Computed values

La18Ir3Co2Ni (space group P-1, #2) was studied in GGA-PBEsol, where its mean distance from Ni to its 6 nearest neighbours equals 2.791 Å.

Within r²SCAN, the point defect Al_Zn (site 1 of 2) in Zn2SnGeN4 (space group I-4, #82) (1 in 8) is found to have a lattice constant a of 4.657 Å, a lattice constant c of 9.169 Å, a mean distance from the doped site to its 4 nearest neighbours of 1.911 Å and a change in volume per atom of 0.127 %.

A sheet of TiSnSSe3 (space group Cm) (1 layer) was studied in rVV10 (remark: doubtful), where its work function equals 5.87 eV.

Within PET-OMAD-S (machine-learned potential), Cs3InBr4 (space group I4/mmm, #139) is found to have a volume of 43.3 Å³/atom.

Within HSE, the (001) surface of Ru2Ni (space group Cmcm) (6.3 Å film) is found to have a calculated band gap of 0.00 eV.

Within GGA-PBEsol, the point defect W_Zr in AlB2-type zirconium diboride (1 in 8) is found to have a density of states within about 0.4 eV of the Fermi level of 0.177 states/eV per atom.

Within GGA-PBEsol, Ga2Al3As5 (space group Cm) (remark: without LO-TO splitting) is found to have a top optical phonon of 363 cm-1.

Ag4Al7 (space group P1, #1) was studied in LDA, where its density of states within about 0.4 eV of the Fermi level equals 0.315 states/eV per atom.

The (1 0 0) surface of Ba2TiSe4 (space group I4/mmm, #139) (4.9 Å film) was studied in r²SCAN, where its surface energy equals 0.33 J/m2.

Within GGA-PBEsol, the neutral point defect V_Cu (site 1 of 2) in Ti5Cu3 (space group P4/mmm, #123) (32-atom cell) is found to have a density of states within about 0.4 eV of the Fermi level of 0.961 states/eV per atom.

Within HSE, the point defect As_S (site 1 of 3) in a sheet of Hf2Pt2S3Se5 (1 in 9) is found to have a calculated widest gap near the Fermi level of 1.133 eV, a calculated gap between filled and empty levels of 1.133 eV, a net spin moment of the cell of 1 μB and a largest spin moment on one atom of 0.339 μB.

In6Ga2P2As5Te (space group Cm, #8) (close pair) was studied in HSE, where its calculated widest gap near the Fermi level equals 0.281 eV and its calculated gap between filled and empty levels equals 0.000 eV.